DFT results

[SevenNet-0 (machine-learned potential)] CaO3 [Aea2], +0.5% biaxial strain in the (001) plane: volume = 13 Å³/atom
[HSE] Cd5STe4 [R3m]: lowest optical phonon at the zone centre (negative if imaginary) = 22.49 cm⁻¹
[HSE06+D3(BJ)] Hf3Te2 [I4/mmm]: density of states within about 0.2 eV of the Fermi level = 0.299 states/eV per atom
[GGA-PBEsol] ordered ZnSe0.125Te0.875 [P-42m]: lowest optical phonon at the zone centre (negative if imaginary) = 47.36 cm⁻¹
[PET-OMAD-S (machine-learned potential)] NiAs-type scandium monotelluride [P63/mmc]: volume = 25 Å³/atom
[r²SCAN] Ga2CdSe2 [R-3m] (remark: doubtful): mean electron effective mass = 0.15 m_e
[GGA-PBEsol] Zn2CdTe3 [C2221]: transverse speed of sound in a polycrystal = 1.858 km/s, elastic Debye temperature = 199.5 K
[OFR2] stannite HgCu2SiTe4 [I-42m]: volume = 27 Å³/atom
[HSE] ZnInY4 [P4/mmm], keeping the Y4AuZn lattice: computed band gap = 0.0 eV
[GGA-PBEsol] MgPt2Ni [C2/m]: density of states within about 0.4 eV of the Fermi level = 0.865 states/eV per atom, spin polarisation near the Fermi level = -17.13 %, largest spin moment on one atom = 0.461 μB
[HSE03] LaRhGa6 [P4/mmm]: density of states within about 0.2 eV of the Fermi level = 0.294 states/eV per atom
[r²SCAN] NaGeCl3 [R3c], +0.75% biaxial strain parallel to (0001): volume = 30 Å³/atom
[GGA-PBEsol] Cd2HgSSe2 [Cm]: computed band gap = 0.0 eV
[M11] GeSi2 [I-4m2]: computed band gap = 4.7 eV
[MACE-MPA-0 (machine-learned potential)] Pb3HgSe3Te [R3m] (remark: without LO-TO splitting): highest zone-center phonon frequency = 147 cm-1
[GFN1-xTB (tight binding)] Al2GaInP4 [Cm], -1.5% biaxial strain parallel to (001): energy relative to the unstrained cell = 3.820 meV/atom, mean in-plane stress, positive in tension = -1.822 GPa
[MEAM (force field)] rock-salt titanium nitride, -1.2% biaxial strain parallel to (111): energy relative to the unstrained cell = 4.765 meV/atom, mean in-plane stress, positive in tension = -6.895 GPa
[B3PW91] Ga2Se2Te [I41md], under uniaxial strain of +1% in the [001] direction, other dimensions fixed: computed smallest direct gap = 2.907 eV
[HSE] Nb2TaHfGe2 [I4mm] (remark: without LO-TO splitting): highest zone-center phonon frequency = 320 cm-1
[r2SCAN+rVV10] Sn3Rh2IrMn3Ti3 [Imm2] (remark: doubtful: the gap is so narrow that the bands may be inverted): hole mass (harmonic mean over directions) = 0.338 m_e
[GGA-PBEsol] W3Ti [Immm]: lowest optical phonon at the zone centre (negative if imaginary) = 144.5 cm⁻¹
[GGA-PBEsol] Zr2N2Se [P63/mmc], under 8 GPa pressure: lowest optical phonon at the zone centre (negative if imaginary) = 84.30 cm⁻¹
[GGA-PBEsol] Al2Pt5Y [I4/mmm] (remark: without LO-TO splitting): highest zone-center phonon frequency = 354 cm-1
[optB88-vdW] IrNbTaTi [F-43m]: volume = 16 Å³/atom